Calculated properties

According to r2SCAN+rVV10, Al2CuRuCo [No. 31] (2/2 superlattice) has an electronic density of states near the Fermi level (within about 0.4 eV) of 0.582 states/eV per atom, a spin polarisation of the electronic states near the Fermi level of -37.78 % and a largest single-site spin moment (m_max) of 1.400 μB.
At the HSE level, Ga4YNdSb2 [No. 123] (1/1 superlattice) shows an electronic density of states near the Fermi level (within about 0.4 eV) of 0.304 states/eV per atom, a spin polarisation of the electronic states near the Fermi level of 1.50 % and a largest single-site spin moment (m_max) of 2.852 μB.
According to vdW-DF, VZnAlGa [I-4m2] (3 + 3 superlattice) has an electronic density of states near the Fermi level (within about 0.4 eV) of 0.582 states/eV per atom.
At the r²SCAN level, Hf2ZrTiN2 [Pm] (1 + 1 superlattice) shows an electronic density of states near the Fermi level (within about 0.4 eV) of 0.671 states/eV per atom.
According to HSE, Hf3Pt2Ni [P21/m] has an electronic density of states near the Fermi level (within about 0.4 eV) of 0.511 states/eV per atom.
At the r²SCAN level, Ni6MoNb [No. 187] (1/1 superlattice) shows an electronic density of states near the Fermi level (within about 0.4 eV) of 0.746 states/eV per atom.
At the HSE level, AgCuRu2Mg4 [No. 123] (1/1 superlattice) shows an electronic density of states near the Fermi level (within about 0.4 eV) of 0.325 states/eV per atom, a VRH shear modulus G of 58.55 GPa, an isotropic Young's modulus in the Voigt–Reuss–Hill (VRH) scheme of 147.4 GPa, a c11 of 172.4 GPa, a c12 of 60.53 GPa and a c13 of 73.93 GPa.
At the HSE level, YMg2SiGe [No. 65] (1/1 superlattice) shows an electronic density of states near the Fermi level (within about 0.4 eV) of 0.358 states/eV per atom.
According to TPSS, Nb2LaSi2C [No. 123] has an electronic density of states near the Fermi level (within about 0.4 eV) of 0.555 states/eV per atom.
According to LAK, indium(I) sulfide [No. 166] has an electronic density of states near the Fermi level (within about 0.4 eV) of 0.286 states/eV per atom.
At the LDA level, MnCaSbH [No. 129] (remark: not the ground state) shows an electronic density of states near the Fermi level (within about 0.4 eV) of 0.467 states/eV per atom, a spin polarisation of the electronic states near the Fermi level of -17.29 % and a largest single-site spin moment (m_max) of 2.032 μB.
According to HLE17, SnInMnMo3C2 [No. 156] (1/1 superlattice) has an electronic density of states near the Fermi level (within about 0.4 eV) of 0.690 states/eV per atom, a spin polarisation of the electronic states near the Fermi level of -4.41 % and a largest single-site spin moment (m_max) of 3.095 μB.
At the r2SCAN+rVV10 level, WReTe4 [No. 164] (2/2 superlattice) shows an electronic density of states near the Fermi level (within about 0.4 eV) of 0.284 states/eV per atom, a spin polarisation of the electronic states near the Fermi level of 52.18 % and a largest single-site spin moment (m_max) of 1.032 μB.
At the TPSS level, PdAu2Se [Cmcm] shows an electronic density of states near the Fermi level (within about 0.4 eV) of 0.367 states/eV per atom.
At the r²SCAN level, PtIrCaSi2 [No. 129] shows an electronic density of states near the Fermi level (within about 0.4 eV) of 0.345 states/eV per atom.
At the LDA level, GaInZn2P2O2 [No. 6] (1/1 superlattice) shows an electronic density of states near the Fermi level (within about 0.4 eV) of 0.110 states/eV per atom.
At the MGGAC level, GaCdNiCo2CuFe2 [No. 25] (1/1 superlattice) shows an electronic density of states near the Fermi level (within about 0.4 eV) of 0.480 states/eV per atom, a spin polarisation of the electronic states near the Fermi level of -37.03 % and a largest single-site spin moment (m_max) of 3.078 μB.
At the SCAN level, molybdenum monoarsenide [No. 187] shows an electronic density of states near the Fermi level (within about 0.4 eV) of 0.413 states/eV per atom.
At the SCAN+rVV10 level, CuBaSi2 [No. 63] shows an electronic density of states near the Fermi level (within about 0.4 eV) of 0.408 states/eV per atom.
According to MGGAC, Al2Cu2Ni2ZrHf [No. 164] (2/2 superlattice) has an electronic density of states near the Fermi level (within about 0.4 eV) of 0.461 states/eV per atom.
At the GGA-PBEsol level, Ag2V [No. 12] shows an electronic density of states near the Fermi level (within about 0.4 eV) of 0.684 states/eV per atom.
At the HSEsol+SOC level, PtPdV [No. 59] (2/2 superlattice) shows an electronic density of states near the Fermi level (within about 0.4 eV) of 0.524 states/eV per atom.
According to OFR2, Ir4NiCoSi4 [No. 164] (1/1 superlattice) has an electronic density of states near the Fermi level (within about 0.4 eV) of 0.362 states/eV per atom.
At the r²SCAN level, Sc4BC [Imma] (1 + 1 superlattice) shows an electronic density of states near the Fermi level (within about 0.4 eV) of 0.840 states/eV per atom.